Crystal  Symmetry  System  Method  Remark  Result
magnesium rhodium aluminum germanide Mg2Rh4AlGe  No. 123  -  r²SCAN  -  phonon energy at 50% accumulation of the 77 K electrical resistivity 19 meV
rock-salt RbI  -  -  r²SCAN+rVV10 and r²SCAN  -  Frohlich constant for electrons 2.80; conduction-band polaron binding energy 39 meV; electron polaron effective mass 0.59 m₀; α_h 6.43; average LO phonon energy 13 meV
magnesium zinc telluride Mg2ZnTe3  No. 9  -  r²SCAN and r²SCAN+rVV10  signs depend on the cell's orientation  electronic contribution to the Pockels coefficient r33 2.79 pm/V; electronic contribution to the Pockels coefficient r62 1.89 pm/V; electronic contribution to the Pockels coefficient r11 -1.88 pm/V; electronic contribution to the Pockels coefficient r21 1.90 pm/V; electronic contribution to the Pockels coefficient r42 -1.37 pm/V; electronic contribution to the Pockels coefficient r23 -1.39 pm/V
NiFeTeO6  P42nm  at 600 K  r²SCAN+U  -  lattice thermal conductivity (k_L) 6.0 W/m·K; κ_lat without phonon-isotope scattering 6.1 W/m·K; lattice thermal conductivity of a polycrystal with 100 nm grains 4.8 W/m·K; phonon thermal diffusivity D_ph 1.7 mm²/s; volumetric specific heat at constant volume 3.62 MJ/(m³ K); mode-heat-capacity-weighted average anharmonic linewidth as a percentage of frequency 2.9
aluminum titanium nitride AlTi3N4  No. 221  N 1s core-level photoemission, reference: TiN, in space group 225  r²SCAN  -  XPS binding energy referenced to E_F 397.47 eV; binding energy shift ΔE_B 0.30 eV; core-level binding energy shift due to initial-state effects 0.13 eV; core-level shift due to final-state effects 0.16 eV
Sr2ZnAsP  No. 36  -  r²SCAN+rVV10  -  shortest Zn–P bond length 2.47 Å; shortest Zn–As bond length 2.70 Å; shortest Sr–P bond length 2.95 Å
strontium fluoride SrF2  No. 189  -  r²SCAN  -  mean Sr on-site force constant 136 N/m; mean F on-site force constant 75 N/m
copper iron tin sulfide Cu2FeSnS4  No. 111  -  r²SCAN  -  1D u_rms(Cu) at 298 K 0.123 Å; 1D u_rms(Fe) at 298 K 0.101 Å; 1D u_rms(Sn) at 298 K 0.093 Å; 1D u_rms(S) at 298 K 0.097 Å